When the reaction Al(CH3CH(CH2)CH3)I2* → Al(CH3CH(CH2)CH3)I* + I* on Al/Cu-terminated θ-CuAl2(101) is calculated with optB88-vdW//rev-vdW-DF2 (remark: this method puts whole depositions too far uphill), the reaction energy (each species adsorbed separately) is -0.04 eV.

We ran DD-PBE0 on HSE06 geometries on Hf incorporated on the Al sublattice adjacent to an O vacancy in alpha-Al2O3 (space group R-3c) (charge -1, spin 1, about C1 symmetry, nucleus: O with 4 Al at 1.85 to 2.08 Å, 3.24 Å from the atom with the most spin) (remark: the ground state is unsure) and found that its isotropic ¹⁷O hyperfine coupling a is -19.5 MHz, its axial ¹⁷O hyperfine coupling b (A∥ = a + 2b) is -2.89 MHz, its quadrupole coupling eQVzz/h of ¹⁷O is 2.33 MHz and its net spin on the atom (in its Voronoi cell) is 0.055 electrons.

When Pt incorporated on the Ti sublattice in rutile TiO2 (space group P42/mnm) (spin state with total moment 2 μB for defect charge +2 and 1 μB for defect charge +1) is calculated with DD-r²SCAN (remark: the spin is unsure; depends on the cell's size; from an extrapolated curve; such barriers missed their lab check, and real ones can be far lower), the classical capture barrier from the configuration-coordinate curves (electron capture at charge +2) is 1.22 eV.

We ran DD-RSH-CAM on Ca on Mo's site in 2H-MoTe2 (space group P63/mmc) (remark: this charge state isn't settled) and found that its distance from the Ca atom to its nearest neighbour, Te (charge -3) is 2.92 Å and its displacement of the Ca atom from the lattice site (charge -3) is 0.06 Å.

When an O atom (bonded to 1 In and 3 Zn; to 1 In and 2 Zn without the defect; 3.13 Å from the defect) at an O vacancy with one H 3.7 Å away (charge -1; as H on metal; the missing O was bonded to 4 Zn; the metals nearest to the vacant site are Zn at 1.3 Å, Zn at 1.7 Å, Zn at 1.7 Å, Zn at 2.8 Å and In at 3.3 Å) in amorphous In-Zn oxide (In:Zn = 1:3) is calculated with DFT-r2SCAN (remark: not checked against measurements; a learned potential made the glass; it may ionize in a larger cell; metals trap two of the electrons, and in HSE06 such forms are almost never as stable as charge +1; includes a lasting rearrangement of the glass; without the cell's charged background, about 0.2 eV higher per unit of positive charge; with the core hole its sign may differ), the initial-state O 1s binding-energy shift (relative to its element's mean in the defect-free film) is 0.05 eV and the initial-state O 1s binding-energy shift (relative to the same atom without the defect) is 0.31 eV.

When the reaction HCl(g) → Cl(surface) + 1/2 H2(g) on Cl-adsorbed Ge(100) (θ = 9.4 Cl/nm², clean starting surface: p(2×2), buckled dimers) (1.28 nm² supercell) is calculated with RPBE//r²SCAN+rVV10 (remark: r2SCAN+rVV10 missed its lab check on metals; a rebuilt layer, which a real surface needn't reach), the mean reaction energy (from zero up to this coverage) is -0.48 eV.

When interstitial Ru in amorphous ZrSiO4 (charge state q = -1, electron chemical potential at midgap, average over the cells' most stable sites) is calculated with PBEsol on r²SCAN geometries (remark: not checked against measurements; a learned potential made the glass), the solution energy (against bulk Ru) is 4.90 eV and the solution energy (against a free Ru atom) is -2.87 eV.

We ran LAK with a full core hole on r²SCAN geometries on an O atom (neighbours Ga at 1.88 Å (which has 5 O), Zn at 1.92 Å (4 O), In at 2.07 Å (5 O)) in amorphous In-Ga-Zn-O (In:Ga:Zn = 4:1:1) (quenched configuration 5, free of defects, after an energy-lowering rearrangement, broadening width 1 eV, measured ZnO peak used as the energy calibration standard) (remark: such values missed their lab check; a learned potential made the glass) and found that its onset of the O K-edge absorption (where the cross-section reaches 0.25 Mb) is 531.61 eV, its centroid of the O K-edge absorption (over 528 to 548 eV) is 538.84 eV, its peak energy of the O K-edge absorption (1st of 4 peaks) is 534.5 eV, its peak energy of the O K-edge absorption (2nd of 4 peaks) is 540.0 eV, its peak energy of the O K-edge absorption (3rd of 4 peaks) is 543.1 eV and its peak energy of the O K-edge absorption (4th of 4 peaks) is 545.2 eV.

We ran ωB97X-D3(BJ) on gaseous MoCl5(thf)⁻ (triplet, anion of: pentachloro(tetrahydrofuran)molybdenum) and found that its zero-point energy is 3.441 eV.

When gaseous InMe(O2CH) (name: (formato)(methyl)indium) is calculated with binary-encounter-Bethe (BEB) theory on G0W0 levels//ωB97X-D3(BJ) (remark: not checked against measurements), the total electron-impact ionization cross section at 50 eV is 11.7 Å², the total electron-impact ionization cross section at 70 eV is 12.7 Å², the total electron-impact ionization cross section at 100 eV is 12.7 Å², the total electron-impact ionization cross section at 200 eV is 10.6 Å², the total electron-impact ionization cross section at 500 eV is 6.58 Å² and the total electron-impact ionization cross section at 1000 eV is 4.09 Å².

We ran RPBE//rev-vdW-DF2 on the surface reaction Mo(NH2)(CO)4(ads) → Mo(NH2)(CO)3(ads) + CO(ads) on Mo/N-terminated β-Mo2N(001) (remark: this method puts whole depositions too far uphill; a ligand is bound by another atom than usual) and found that its reaction energy (each species adsorbed separately) is 0.37 eV.

When diffusion of subsurface B toward the Cu(110) surface (1.8 B nm⁻², initial state: lowest-energy site 2.15–4.3 Å deep, final state: lowest-energy site ≤ 2.15 Å deep) is calculated with r²SCAN+rVV10 on rescaled rev-vdW-DF2 geometries (remark: not checked against measurements), the overall barrier (without zero-point energy) is 0.45 eV.

When Mg incorporated on the Sc sublattice adjacent to a H interstitial in bixbyite Sc2O3 (ground-state configuration in each charge state) is calculated with DD-r²SCAN (remark: not checked against measurements), the lowest principal value of the elastic dipole (positive if it expands the crystal) (charge 0) is -3.3 eV, the middle principal value of the elastic dipole (positive if it expands the crystal) (charge 0) is 0.1 eV and the highest principal value of the elastic dipole (positive if it expands the crystal) (charge 0) is 2.2 eV.

When an N atom (bonded to 2 C and Si) of intact adsorbed SiH2(NEt2)2 on dried a-SiO2 slab with a free OH coverage of 1.4 nm⁻² and strained Si exposed at the surface (adsorption density 0.69 nm⁻²) is calculated with HSE06 ΔSCF on r²SCAN+rVV10 geometries (remark: its lab check passed, but had no case like this; one small patch, and a learned potential made the glass; the surface is metastable, as it has a lower form; at best metastable, as a reacted form is lower), the core-level N 1s binding energy (from the vacuum level of the adsorbate-free surface, calibrated to one measured line) is 404.68 eV.

When interstitial Ir in amorphous ZrO2 (charge state q = +3, electron chemical potential at midgap, average over the cells' most stable sites) is calculated with HSE06 on r²SCAN geometries (remark: not checked against measurements; a learned potential made the glass), the solution energy (against a free Ir atom) is -4.78 eV.

We ran DFT-r2SCAN on a Ge vacancy near the interface of SiO2 on Si0.5Ge0.5(001) strained to Si (2.1 Å into the Si0.5Ge0.5 from interface 1, at a site bonded to 2 Ge + 2 Si, Fermi level at the VBM of Si0.5Ge0.5, against Ge) (remark: one site in one model; the defect moves or rebonds away from this site; includes a wider rearrangement of the stack; its rebonding leaves an atom further out short of a bond; not checked against measurements) and found that its formation energy (charge 0) is 1.73 eV.

When germanium Ge-Ge bond oxidation (aqueous, oxidizer H2O2, cluster model GeH2(GeH3)-GeH3) (6 additional explicit water molecules, 1 M etchant, single-step oxidation) is calculated with ωB97M-V/SMD//B3LYP-D4 (remark: this method missed its lab check; ωB97M-V's barriers for Ge and SiGe are far above those from measured etch rates), the gas-phase electronic part of the Gibbs energy barrier at 25 °C is 111.4 kJ/mol, the continuum solvation part of the Gibbs energy barrier at 25 °C is 12.8 kJ/mol, the zero-point part of the Gibbs energy barrier at 25 °C is 0.4 kJ/mol, the thermal enthalpy part of the Gibbs energy barrier at 25 °C is 1.1 kJ/mol and the entropic (-TΔS) part of the Gibbs energy barrier at 25 °C is 52.1 kJ/mol.

We ran PBE0-D3(BJ)/SMD//B3LYP-D4 on the aqueous cleavage of the Si-N bond of Si(SiH3)3-NHSiH3 (a cluster model of silicon-rich nitride) by F⁻ (3 additional explicit water molecules, 1 M etchant, associative mechanism) (remark: this method missed its lab check; the vibrations don't confirm a saddle) and found that its Gibbs energy of the third transition state relative to the separated reactants (Si-N breaks, 25 °C) is 80.9 kJ/mol.

When Zr incorporated on the Hf sublattice adjacent to Zr incorporated on the Hf sublattice in Hf1 O2 (space group Pca21) (charge -1, spin 1/2, about C1 symmetry, nucleus: Hf with 7 O at 2.04 to 2.27 Å, 3.52 Å from the atom with the most spin) is calculated with DFT-HSE06 (remark: the electron may be partly the host's own), the net spin on the atom (in its Voronoi cell) is 0.002 electrons and the net d spin on the atom (in its PAW sphere) is 0.002 electrons.

When the intermediate in the aqueous cleavage of the Si-Ge bond of SiH2(OH)-GeH3 (a cluster model of SiGe) by acid hydrolysis with H3O⁺ (3 further explicit waters, etchant at 1 mol/L, direct path with no adduct; at this point: with the bond broken and a new group on the center) is calculated with ωB97M-V/SMD//B3LYP-D4, the intrinsic atomic orbital charge on the central Si is 1.40 e and the intrinsic atomic orbital charge on the leaving Ge is -0.30 e.

We ran DFT-HSE06 on Mg incorporated on the Al sublattice adjacent to a H interstitial in 2H-AlN (charge -1, spin 1/2, about Cs symmetry, nucleus: H with 3 Al at 1.97 to 2.06 Å and 3 N at 2.07 to 2.14 Å, part of the defect and with the most spin) (remark: this charge is never the stable one) and found that its isotropic ¹H hyperfine coupling a is 1112 MHz, its axial ¹H hyperfine coupling b (A∥ = a + 2b) is 1.40 MHz, its net spin on the atom (in its Voronoi cell) is 0.529 electrons, its net s spin on the atom (in its PAW sphere) is 0.290 electrons and its net p spin on the atom (in its PAW sphere) is 0.002 electrons.

We ran DFT-r2SCAN on a near-interfacial O atom occupying one C site in a stack of SiO2 on the polar planes of 4H-SiC (4.2 Å from the SiO2/4H-SiC(0001) Si-face interface (interface 1), on the 4H-SiC side) (remark: one site in one model; the same calculation in HSE06 missed its lab check) and found that its transition level above valence band of 4H-SiC (+2/+1) is 1.39 eV and its transition level above valence band of 4H-SiC (+1/0) is 1.91 eV.

We ran PBE0-D3(BJ)/SMD//B3LYP-D4 with 12 explicit outer waters on the aqueous equilibrium [MoO2(C2HO4)2(H2O)] ⇌ [MoO2(C2H2O4)(C2O4)(OH)]⁻ + H⁺ (ligand, in any protonation state: oxalate) (remark: the same calculation in ωB97M-V/SMD missed its lab check; the method's mean absolute error on like measurements is 2.2 log units) and found that its pKa at 25 °C is -5.4.

When an O atom (in C12H10Co2O6; bonded to C, and to Zr of the surface; O-C 1.15 Å, O-surface Zr 2.55 Å) of reacted dicobalt hexacarbonyl tert-butylacetylene (rearranged) on bare (-111) surface of monoclinic ZrO2 (adsorption density 0.75 nm⁻²) is calculated with r²SCAN ΔSCF on r²SCAN+rVV10 geometries (remark: its lab check passed, but had no case like this; other products may be lower; less sure, as electrons probably drifted into a level that the hole pulls down), the core-level O 1s binding energy (from the vacuum level of the adsorbate-free surface, calibrated to one measured line) is 539.34 eV, the core-level O 1s binding-energy shift (relative to the substrate's own line) is 4.19 eV and the final-state (screening) part of the O 1s shift (relative to the substrate's own line) is 0.74 eV.

When the reaction C2H5* + H* → C2H6(g) (recombinative desorption) at two bonded surface atoms (In-C2H5 and N-H) on otherwise adsorbate-free InN(11-20) surface (1.40 nm² supercell) is calculated with HSE06-D3(BJ)//r²SCAN+rVV10 (remark: not checked against measurements), the reaction energy (to the separated products) is 1.17 eV, the reaction energy (to the adsorbed products, before desorption) is 0.78 eV and the desorption energy of the gaseous product is 0.38 eV.

We ran harmonic transition-state theory on r²SCAN+rVV10//rev-vdW-DF2 on the reaction CCHCC* → CCHC* + C* on Si-terminated HfSi(210) (axes b < c < a) (remark: the same calculation in rev-vdW-DF2 missed its lab check on barriers; the surface itself rearranges) and found that its log10 of the backward rate constant in s⁻¹ (300 °C, per site at unit coverages) is 4.8.

We ran r²SCAN on r²SCAN+rVV10 geometries on the reaction Sn-O + H2 → Sn-H + H-O of one molecule with one Sn-O bond in amorphous SnO2 (at one 2.05 Å bond picked for a low transition state, with the attacked Sn bonded to 5 O, and the leaving O to 3 Sn at angles of 102° and 131° to the bond) (remark: the same calculation in r2SCAN+rVV10 missed its lab check on reaction energies; a learned potential made the glass; other bonds change too; the search is unsure in glasses with a metal; reducing the cations instead may be far more favourable; the attacked bond doesn't fully break) and found that its reaction energy (from the free gas and the empty glass, negative if favourable) is -0.45 eV.

When gaseous AlHEt2 (name: diethylhydridoaluminium) is calculated with G0W0@ωB97X-D3(BJ)//ωB97X-D3(BJ) (remark: not checked against measurements), the binding energy of occupied level 2 (counted from the highest, with levels of like energy grouped) is 10.3 eV, the binding energy of occupied level 3 (counted from the highest, with levels of like energy grouped) is 12.4 eV, the binding energy of occupied level 4 (counted from the highest, with levels of like energy grouped) is 12.6 eV, the binding energy of occupied level 5 (counted from the highest, with levels of like energy grouped) is 12.9 eV, the binding energy of occupied level 6 (counted from the highest, with levels of like energy grouped) is 13.2 eV and the binding energy of occupied level 7 (counted from the highest, with levels of like energy grouped) is 14.6 eV.

When an additional Cl atom in a-Ir45Ta55 (single cell, highest barrier point of the minimum-energy percolating path, neighbor list Ir 2.27, Ta 2.31, 2.34, 2.40, 2.49, 2.90 Å, no zero-point correction) is calculated with RPBE on rescaled r²SCAN geometries (remark: not checked against measurements; for H in metallic glasses such barriers are mostly above the measured ones; a learned potential made the glass), the activation energy of permeation (per atom, from Cl2 gas) is 3.75 eV.

We ran PBE0-D3(BJ)//ωB97X-D3(BJ) on the reactant complex of the gas-phase abstraction Rh(EtCp)(cod) + CH3 → Rh(cyclo[C(CHCH3)CHCHCHCH])(cod) + CH4 (doublet; cod: 1,5-cyclooctadiene) (remark: not checked against measurements) and found that its enthalpy at 298 K relative to the separated reactants is -3.8 kJ/mol.

When the reaction Hf* + F* + H(Me2amd)(g) → Hf(Me2amd)* + HF(g) (Me2amd = N,N'-dimethylacetamidinate) at a top Hf atom (originally bonded to 6 F) on HfF4(-111) (1.78 nm² cell) is calculated with RPBE//r²SCAN+rVV10 (remark: not checked against measurements), the reaction energy of the ligand's uptake is 0.35 eV.

We ran rev-vdW-DF2 on r²SCAN+rVV10 geometries on individual In atom on a free-standing 1H-WSe2 membrane with a defect cut from its upper face by removing one W and three Se atoms bonded to it (remark: the same calculation in r2SCAN+rVV10 missed its lab check) and found that its energy relative to an adatom on the pristine sheet (at its deepest site) is -1.43 eV and its energy relative to an adatom on the pristine sheet (at the transition state for passing through) is -0.91 eV.